{"formula": "Si-rich a-SiN:H with 13 at.% H (Si₅₂N₅₆H₁₆ model)", "case": "reaction Si-N + HBr → Si-Br + H-N of one molecule with one Si-N bond, at one 1.74 Å bond picked for a low transition state and for a low product, with the attacked Si bonded to 2 N and 2 Si, and the leaving N to 1 H and 2 Si at angles of 113° and 138° to the bond, in the product", "xc": "r²SCAN+rVV10", "remark": "the glass is a bond-switching model; the attacked bond doesn't fully break", "Bader charge of the attacked Si [e]": 1.63, "Bader charge of the leaving N [e]": -1.71, "Bader charge of the molecule's Br [e]": -0.67, "Bader charge of the transferred H [e]": 0.45}
{"formula": "a-CaMgSi₂O₆", "case": "reaction Si-O + HF → Si-F + H-O of one molecule with one Si-O bond, initial state, molecule next to a typical 1.67 Å bond, attacked Si [4 O], leaving O [2 Si, 1 Ca, 88° and 111° to the bond]", "xc": "r²SCAN+rVV10", "remark": "a learned potential made the glass; other bonds change too", "Bader charge of the attacked Si [e]": 3.21, "Bader charge of the leaving O [e]": -1.66, "Bader charge of the molecule's F [e]": -0.80, "Bader charge of the transferred H [e]": 0.70}
{"formula": "SiOCN glass (H atomic fraction 11%, model stoichiometry Si₄₀O₄₀N₁₈C₁₀H₁₄)", "case": "reaction Si-O + HCl → Si-Cl + H-O of one molecule with one Si-O bond, TS structure for a 1.6 Å scissile bond chosen as representative, where the attacked silicon has 4 O ligands and the leaving oxygen binds 2 Si at 142° to the bond", "xc": "r²SCAN+rVV10", "remark": "the glass is a bond-switching model; the attacked bond doesn't fully break", "Bader charge of the attacked Si [e]": 3.20, "Bader charge of the leaving O [e]": -1.55, "Bader charge of the molecule's Cl [e]": -0.74, "Bader charge of the transferred H [e]": 0.68}
{"formula": "hydrogenated amorphous silicon carbonitride (SiCN:H) with 21% H (modelled as Si46N32C26H28)", "case": "reaction Si-N + H2 → Si-H + H-N of one molecule with one Si-N bond, at one 1.87 Å bond picked for a low transition state, with the attacked Si bonded to 3 N and 1 C, and the leaving N to 3 Si at angles of 108° and 133° to the bond, with the molecule beside it, before it reacts", "xc": "r²SCAN+rVV10", "remark": "the glass is a bond-switching model", "Bader charge of the attacked Si [e]": 2.97, "Bader charge of the leaving N [e]": -2.23, "Bader charge of the molecule's attacking H [e]": -0.07, "Bader charge of the transferred H [e]": 0.02}
{"formula": "a-SiOₓ (x = 1.75, Si₄₀O₇₀ model)", "case": "reaction Si-O + HCl → Si-Cl + H-O of one molecule with one Si-O bond, at one 1.65 Å bond picked for a low transition state, with the attacked Si bonded to 3 O and 1 Si, and the leaving O to 2 Si at an angle of 146° to the bond, with the molecule beside it, before it reacts", "xc": "r²SCAN+rVV10", "remark": "the glass is a bond-switching model", "Bader charge of the attacked Si [e]": 2.36, "Bader charge of the leaving O [e]": -1.64, "Bader charge of the molecule's Cl [e]": -0.35, "Bader charge of the transferred H [e]": 0.34}
{"formula": "densified amorphous SiO2", "case": "reaction Si-O + HCl → Si-Cl + H-O of one molecule with one Si-O bond, at one 1.62 Å bond picked as typical, with the attacked Si bonded to 4 O, and the leaving O to 2 Si at an angle of 137° to the bond, with the molecule beside it, before it reacts", "xc": "r²SCAN+rVV10", "remark": "the glass is a bond-switching model", "Bader charge of the attacked Si [e]": 3.27, "Bader charge of the leaving O [e]": -1.63, "Bader charge of the molecule's Cl [e]": -0.46, "Bader charge of the transferred H [e]": 0.43}
{"formula": "a-SiC:H (42 at.% H, Si₄₀C₄₄H₆₀)", "case": "reaction Si-C + HBr → Si-Br + H-C of one molecule with one Si-C bond, at one 1.9 Å bond picked for a low transition state, with the attacked Si bonded to 4 C, and the leaving C to 4 Si at angles of 84°, 104° and 136° to the bond, with the molecule beside it, before it reacts", "xc": "r²SCAN+rVV10", "remark": "the glass is a bond-switching model; the molecule is no longer intact at the start", "Bader charge of the attacked Si [e]": 2.77, "Bader charge of the leaving C [e]": -2.33, "Bader charge of the molecule's Br [e]": -0.67, "Bader charge of the transferred H [e]": 0.19}
{"formula": "a-HfSiO₄", "case": "reaction Si-O + H2S → Si-SH + H-O of one molecule with one Si-O bond, initial state, molecule next to a typical 1.66 Å bond, attacked Si [4 O], leaving O [1 Si, 2 Hf, 100° and 101° to the bond]", "xc": "r²SCAN+rVV10", "remark": "a learned potential made the glass", "Bader charge of the attacked Si [e]": 3.21, "Bader charge of the leaving O [e]": -1.45, "Bader charge of the molecule's S [e]": 0.12, "Bader charge of the transferred H [e]": -0.02}
{"formula": "fluorinated silicate glass (SiOF) containing 7 at.% F (Si₃₆F₈O₆₈ cell)", "case": "reaction Si-F + H2S → Si-SH + HF of one molecule with one Si-F bond, at one 1.58 Å bond picked for a low transition state and for a low product, with the attacked Si bonded to 1 F and 3 O, and the leaving F to 1 Si, with the molecule beside it, before it reacts", "xc": "r²SCAN+rVV10", "remark": "the glass is a bond-switching model", "Bader charge of the attacked Si [e]": 3.28, "Bader charge of the leaving F [e]": -0.84, "Bader charge of the molecule's S [e]": 0.12, "Bader charge of the transferred H [e]": -0.04}